First-principles data

At the HSE06 level, PdCuIn4 [I422] (remark: doubtful) shows a density of states within about 0.2 eV of the Fermi energy of 0.325 states/eV per atom.
According to GFN1-xTB (tight binding), TiMoS3Se [P3m1] (+0.75% [11-20] uniaxial strain) (remark: doubtful: it relaxed to a cell whose proportions differ from the given one's by over 8%) has a density of states within about 0.2 eV of the Fermi energy of 0.689 states/eV per atom, a strain energy Es of 0.386 meV atom⁻¹ and a uniaxial stress σ (positive in tension) of 0.868 GPa.
At the PBEsol level, Sc4Ir2Cu [R-3m] shows a density of states within about 0.2 eV of the Fermi energy of 0.663 states/eV per atom, a modulus of rigidity (Hill average) of 43.48 GPa, an aggregate Young's modulus Y (VRH) of 116.7 GPa, an elastic stiffness coefficient c11 of 177.8 GPa, an elastic stiffness coefficient c12 of 99.54 GPa and an elastic stiffness coefficient c13 of 94.54 GPa.
At the PBEsol+D3(BJ) level, epsilon-Cu3Sn [Pmmn] (-1.2% biaxial strain in the (010) plane) shows a density of states within about 0.2 eV of the Fermi energy of 0.258 states/eV per atom.
According to AM05, Zr6Si2P [P-62m] has a density of states within about 0.2 eV of the Fermi energy of 0.323 states/eV per atom.
According to SCAN, Hf3CN2 [Immm] has a density of states within about 0.2 eV of the Fermi energy of 0.245 states/eV per atom.
According to SCAN+rVV10, BaPdZn2Si [I4mm] (+4.5% shear strain between [110] and [001]) has a density of states within about 0.2 eV of the Fermi energy of 0.423 states/eV per atom, a strain energy Es of 4.241 meV atom⁻¹ and a tangential stress of 1.659 GPa.
At the HSEsol level, InGa3NAs3 [Pm] (+1% biaxial strain in the (010) plane) shows a density of states within about 0.2 eV of the Fermi energy of 0.019 states/eV per atom, a strain energy Es of 2.472 meV atom⁻¹ and a mean in-plane stress σ∥ (positive = tensile) of 1.937 GPa.
At the LDA level, Zr3VCN [Imm2] (at the lattice parameters of Ti3VCN) shows a density of states within about 0.2 eV of the Fermi energy of 0.521 states/eV per atom.
At the r2SCAN+rVV10 level, Ni4TeS3 [Pm] (-0.75% uniaxial strain along [100]) shows a density of states within about 0.2 eV of the Fermi energy of 0.691 states/eV per atom, a strain energy Es of 0.237 meV atom⁻¹ and a uniaxial stress σ (positive in tension) of -0.638 GPa.
At the LDA level, Zr2CSn [R-3m] shows a density of states within about 0.2 eV of the Fermi energy of 0.521 states/eV per atom and a mean carrier speed at the Fermi energy of 4.841 10⁵ m/s.
According to OFR2, Hf2AlC [R-3m] has a density of states within about 0.2 eV of the Fermi energy of 0.279 states/eV per atom and a mean carrier speed at the Fermi energy of 5.593 10⁵ m/s.
According to PBEsol, MgLaCu2 [P63/mmc] has a density of states within about 0.2 eV of the Fermi energy of 0.818 states/eV per atom, a modulus of rigidity (Hill average) of 20.08 GPa, an aggregate Young's modulus Y (VRH) of 54.72 GPa, an elastic stiffness coefficient c11 of 95.70 GPa, an elastic stiffness coefficient c12 of 48.20 GPa and an elastic stiffness coefficient c13 of 60.77 GPa.
According to WC, SrZn2Ag3 [P6/mmm] (at the lattice parameters of SrMg2Ag3) has a density of states within about 0.2 eV of the Fermi energy of 0.331 states/eV per atom.
At the MS-B86bl level, CaMn2As2 [P-3m1] (remark: not the ground state) shows a density of states within about 0.2 eV of the Fermi energy of 0.388 states/eV per atom, a near-EF spin polarization of -40.41 % and a maximum spin magnetic moment on a single atom of 4.301 μ_B.
At the HSE06 level, L12 NbIr3 (biaxially strained by +2.25% in the (001) plane, cell otherwise fixed) shows a density of states within about 0.2 eV of the Fermi energy of 0.250 states/eV per atom, a mean carrier speed at the Fermi energy of 7.810 10⁵ m/s, a strain energy Es of 36.14 meV atom⁻¹ and a mean in-plane stress σ∥ (positive = tensile) of 16.61 GPa.
At the LDA level, TaSe2 [R-3m] ((0001)-plane biaxial strain: +2%) shows a density of states within about 0.2 eV of the Fermi energy of 0.623 states/eV per atom and a mean carrier speed at the Fermi energy of 4.384 10⁵ m/s.
According to LDA, Zr2N [I4_1/amd] has a density of states within about 0.2 eV of the Fermi energy of 0.422 states/eV per atom.
At the PBEsol level, SnB [R3m] shows a density of states within about 0.2 eV of the Fermi energy of 0.268 states/eV per atom, a mean carrier speed at the Fermi energy of 10.48 10⁵ m/s, an intraband plasma frequency ωp (isotropic average) of 7.440 eV, a basal-plane Drude plasma energy ħω_p of 8.244 eV, an intraband plasma frequency ωp (E ∥ c) of 5.489 eV and a product of resistivity and electron mean free path, averaged over directions of 11.19 10⁻¹⁶ Ω m².
According to LDA, V3Al [P4/mmm] ((100)-plane biaxial strain: -1.6%) has a density of states within about 0.2 eV of the Fermi energy of 0.789 states/eV per atom and a mean carrier speed at the Fermi energy of 2.622 10⁵ m/s.
At the HSE06 level, Hf2Nb2CN3 [Pmmm] shows a density of states within about 0.2 eV of the Fermi energy of 0.299 states/eV per atom.
At the HSE06 level, YCu4Ga2 [I4/mmm] shows a density of states within about 0.2 eV of the Fermi energy of 0.249 states/eV per atom.
At the TM level, BaCuAs2 [Cmcm] (-1.5% biaxial strain in the (001) plane) shows a density of states within about 0.2 eV of the Fermi energy of 0.342 states/eV per atom.
At the HSE06 level, HfTaNb [Imma] (at the lattice parameters of HfTaW) shows a density of states within about 0.2 eV of the Fermi energy of 1.448 states/eV per atom.